Relaxed structures from a DFT study of these cases:
- cleavage on the (111) plane of LiF (Fm-3m)
- the (111) surface of LiF (Fm-3m)

They can include metastable forms, forms that only their symmetry keeps from distorting, and reference structures, such as a clean host or a free molecule. Many lattices were held, and may come from another functional. Learned potentials proposed many of the starting structures, and made any amorphous part.

A slab (7 F and 7 Li atoms), relaxed in r2SCAN with the first 4 atoms held:
14
Lattice="2.821 0 0 1.4105 2.443 0 0 0 27.5" pbc="T T F"
Li 0 0 12.008
F 2.821 1.629 13.16
Li 1.41 0.814 14.312
F 0 0 15.463
F 2.821 1.629 6.394
Li 1.41 0.814 7.322
F 0 0 8.679
Li 2.821 1.629 9.674
F 1.41 0.814 10.994
Li 2.821 1.629 16.467
F 1.41 0.814 17.792
Li 0 0 18.781
F 2.821 1.629 20.118
Li 1.41 0.814 21.117

A slab (7 F and 7 Li atoms, net moment 0.6 μB), relaxed in r2SCAN with the first 4 atoms held:
14
Lattice="2.821 0 0 1.4105 2.443 0 0 0 27.5" pbc="T T F"
Li 0 0 12.008
F 2.821 1.629 13.16
Li 1.41 0.814 14.312
F 0 0 15.463
F 2.821 1.629 6.379
Li 1.41 0.814 7.327
F 0 0 8.677
Li 2.821 1.629 9.67
F 1.41 0.814 10.997
Li 2.821 1.629 16.465
F 1.41 0.814 17.797
Li 0 0 18.786
F 2.821 1.629 20.13
Li 1.41 0.814 21.133

A slab (28 F and 28 Li atoms, net moment 1.5 μB), relaxed in r2SCAN with the first 16 atoms held:
56
Lattice="5.6419 0 0 2.821 4.886 0 0 0 27.5" pbc="T T F"
Li 0 0 12.008
Li 2.821 0 12.008
Li 1.41 2.443 12.008
Li 4.231 2.443 12.008
F 2.821 1.629 13.16
F 5.642 1.629 13.16
F 4.231 4.072 13.16
F 7.052 4.072 13.16
Li 1.41 0.814 14.312
Li 4.231 0.814 14.312
Li 2.821 3.257 14.312
Li 5.642 3.257 14.312
F 0 0 15.463
F 2.821 0 15.463
F 1.41 2.443 15.463
F 4.231 2.443 15.463
F 2.821 1.629 6.372
F 5.642 1.629 6.372
F 4.231 4.072 6.372
F 7.052 4.072 6.372
Li 1.41 0.814 7.328
Li 4.231 0.814 7.328
Li 2.821 3.257 7.328
Li 5.642 3.257 7.328
F 0 0 8.661
F 2.821 0 8.661
F 1.41 2.443 8.661
F 4.231 2.443 8.661
Li 2.821 1.629 9.662
Li 5.642 1.629 9.662
Li 4.231 4.072 9.662
Li 7.052 4.072 9.662
F 1.41 0.814 10.982
F 4.231 0.814 10.982
F 2.821 3.257 10.982
F 5.642 3.257 10.982
Li 2.821 1.629 16.476
Li 5.642 1.629 16.476
Li 4.231 4.072 16.476
Li 7.052 4.072 16.476
F 1.41 0.814 17.798
F 4.231 0.814 17.798
F 2.821 3.257 17.798
F 5.642 3.257 17.798
Li 0 0 18.805
Li 2.821 0 18.805
Li 1.41 2.443 18.805
Li 4.231 2.443 18.805
F 2.821 1.629 20.128
F 5.642 1.629 20.128
F 4.231 4.072 20.128
F 7.052 4.072 20.128
Li 1.41 0.814 21.138
Li 4.231 0.814 21.138
Li 2.821 3.257 21.138
Li 5.642 3.257 21.138

A slab (14 F and 14 Li atoms, net moment 1.2 μB), relaxed in r2SCAN with the first 8 atoms held:
28
Lattice="2.821 0 0 0 4.886 0 0 0 27.5" pbc="T T F"
Li 0 0 12.008
Li 1.41 2.443 12.008
F 0 1.629 13.16
F 1.41 4.072 13.16
Li 1.41 0.814 14.312
Li 0 3.257 14.312
F 0 0 15.463
F 1.41 2.443 15.463
F 0 1.61 6.375
F 1.41 4.053 6.375
Li 1.41 0.786 7.328
Li 0 3.229 7.328
F 0 0 8.67
F 1.41 2.443 8.67
Li 0 1.636 9.665
Li 1.41 4.079 9.665
F 1.41 0.817 10.989
F 0 3.26 10.989
Li 0 1.633 16.479
Li 1.41 4.076 16.479
F 1.41 0.776 17.806
F 0 3.219 17.806
Li 1.41 2.396 18.804
Li 0 4.839 18.804
F 0 1.574 20.133
F 1.41 4.017 20.133
Li 1.41 0.755 21.139
Li 0 3.198 21.139

A slab (14 F and 14 Li atoms), relaxed in r2SCAN with the first 6 atoms held:
28
Lattice="2.821 0 0 0 4.886 0 0 0 28.6" pbc="T T F"
Li 1.412 0.815 13.16
Li 0.001 3.258 13.16
F 0.001 0.001 14.312
F 1.412 2.444 14.312
Li 0.001 1.629 15.464
Li 1.412 4.072 15.464
Li 1.412 0.864 6.698
F 0.001 0.028 7.33
F 1.412 2.403 7.48
Li 1.412 3.978 8.491
Li 0.001 1.707 8.615
F 1.412 0.812 9.7
F 0.001 3.273 9.721
Li 0.001 0.003 10.843
Li 1.412 2.453 10.877
F 0.001 1.632 12.008
F 1.412 4.073 12.014
F 1.412 0.814 16.61
F 0.001 3.255 16.616
Li 1.412 2.434 17.747
Li 0.001 4.884 17.78
F 0.001 1.615 18.903
F 1.412 4.075 18.924
Li 0.001 3.18 20.009
Li 1.412 0.909 20.132
F 1.412 2.484 21.144
F 0.001 4.859 21.294
Li 1.412 4.023 21.926

A slab (28 F and 28 Li atoms), relaxed in r2SCAN with the first 16 atoms held:
56
Lattice="5.6419 0 0 2.821 4.886 0 0 0 27.5" pbc="T T F"
Li 0 0 12.008
Li 2.821 0 12.008
Li 1.41 2.443 12.008
Li 4.231 2.443 12.008
F 2.821 1.629 13.16
F 5.642 1.629 13.16
F 4.231 4.072 13.16
F 7.052 4.072 13.16
Li 1.41 0.814 14.312
Li 4.231 0.814 14.312
Li 2.821 3.257 14.312
Li 5.642 3.257 14.312
F 0 0 15.463
F 2.821 0 15.463
F 1.41 2.443 15.463
F 4.231 2.443 15.463
Li 5.652 0.335 5.567
F 3.855 0.761 5.727
F 6.766 3.912 5.944
F 6.411 1.862 6.224
F 3.954 4.083 6.411
Li 5.435 3.203 7.254
Li 1.455 0.725 7.572
Li 2.805 3.297 7.61
F 1.465 2.429 8.671
F 4.222 2.481 8.654
F 5.594 4.83 8.657
F 2.856 4.87 8.72
Li 5.611 1.633 9.631
Li 7.025 4.099 9.641
Li 2.877 1.581 9.664
Li 4.243 4.055 9.743
F 1.418 0.809 10.995
F 4.226 0.814 10.971
F 2.829 3.253 10.998
F 5.644 3.253 10.982
Li 2.808 1.637 16.473
Li 5.629 1.637 16.474
Li 4.22 4.079 16.474
Li 7.04 4.08 16.474
F 1.434 0.825 17.792
F 4.256 0.826 17.792
F 2.844 3.268 17.792
F 5.665 3.268 17.792
Li 0.03 0.013 18.794
Li 2.852 0.015 18.795
Li 1.439 2.456 18.796
Li 4.26 2.458 18.796
F 2.849 1.64 20.118
F 5.674 1.639 20.115
F 4.265 4.084 20.115
F 7.083 4.083 20.115
Li 1.441 0.823 21.134
Li 4.26 0.827 21.117
Li 2.855 3.272 21.122
Li 5.674 3.267 21.12

A slab (28 F and 28 Li atoms), relaxed in r2SCAN with the first 16 atoms held:
56
Lattice="5.6419 0 0 2.821 4.886 0 0 0 29.8" pbc="T T F"
F 2.821 1.629 13.16
F 5.642 1.629 13.16
F 4.231 4.072 13.16
F 7.052 4.072 13.16
Li 1.41 0.814 14.312
Li 4.231 0.814 14.312
Li 2.821 3.257 14.312
Li 5.642 3.257 14.312
F 0 0 15.463
F 2.821 0 15.463
F 1.41 2.443 15.463
F 4.231 2.443 15.463
Li 2.821 1.629 16.615
Li 5.642 1.629 16.615
Li 4.231 4.072 16.615
Li 7.052 4.072 16.615
F 7.052 4.07 6.428
Li 4.23 0.635 7.531
Li 2.665 3.349 7.536
Li 5.798 3.348 7.534
F 4.231 2.445 8.108
F 7.051 2.484 8.637
F 5.669 4.874 8.633
F 8.432 4.874 8.634
Li 2.752 1.596 9.684
Li 5.707 1.596 9.681
Li 4.23 4.158 9.682
Li 7.05 4.085 9.793
F 4.229 0.848 10.848
F 2.839 3.256 10.849
F 5.618 3.254 10.849
F 1.408 0.823 10.885
Li 2.809 0.017 12.025
Li 5.65 0.016 12.026
Li 4.225 2.457 11.991
Li 7.042 2.454 12.024
F 1.409 0.804 17.755
F 4.24 0.804 17.754
F 2.824 3.255 17.754
F 5.645 3.25 17.775
Li 4.262 2.446 18.919
Li 7.03 2.444 18.921
Li 5.647 4.848 18.915
Li 2.826 4.864 18.921
F 2.835 1.614 19.968
F 5.654 1.572 20.092
F 4.209 4.078 20.092
F 7.099 4.077 20.092
Li 1.523 0.855 21.124
Li 4.159 0.852 21.128
Li 2.841 3.135 21.123
Li 5.656 3.247 21.581
F 2.835 0.072 22.294
F 1.498 2.39 22.289
F 4.172 2.389 22.293
Li 2.83 1.619 23.177

A slab (28 F and 28 Li atoms), relaxed in r2SCAN with the first 16 atoms held:
56
Lattice="5.6419 0 0 2.821 4.886 0 0 0 29.8" pbc="T T F"
F 2.821 1.629 13.16
F 5.642 1.629 13.16
F 4.231 4.072 13.16
F 7.052 4.072 13.16
Li 1.41 0.814 14.312
Li 4.231 0.814 14.312
Li 2.821 3.257 14.312
Li 5.642 3.257 14.312
F 0 0 15.463
F 2.821 0 15.463
F 1.41 2.443 15.463
F 4.231 2.443 15.463
Li 2.821 1.629 16.615
Li 5.642 1.629 16.615
Li 4.231 4.072 16.615
Li 7.052 4.072 16.615
F 7.062 4.077 6.437
Li 4.247 0.647 7.526
Li 2.684 3.355 7.526
Li 5.807 3.353 7.538
F 4.243 2.45 8.12
F 7.069 2.487 8.638
F 5.689 4.878 8.638
F 8.452 4.88 8.636
Li 2.769 1.599 9.679
Li 5.73 1.601 9.687
Li 4.252 4.162 9.687
Li 7.077 4.086 9.784
F 1.427 0.824 10.888
F 4.249 0.846 10.851
F 2.857 3.256 10.851
F 5.638 3.255 10.852
Li 0.025 0.014 12.022
Li 2.838 0.013 12.02
Li 1.43 2.452 12.02
Li 4.246 2.452 11.987
F 1.397 0.807 17.761
F 4.227 0.807 17.761
F 2.812 3.258 17.761
F 5.633 3.252 17.781
Li 4.244 2.45 18.923
Li 7.018 2.453 18.915
Li 5.633 4.851 18.915
Li 8.448 4.877 18.919
F 2.797 1.615 19.972
F 5.615 1.576 20.098
F 4.172 4.075 20.098
F 7.067 4.08 20.096
Li 1.471 0.849 21.122
Li 4.107 0.85 21.129
Li 2.789 3.132 21.129
Li 5.605 3.236 21.565
F 2.784 0.058 22.293
F 1.442 2.382 22.293
F 4.12 2.379 22.302
Li 2.769 1.598 23.168
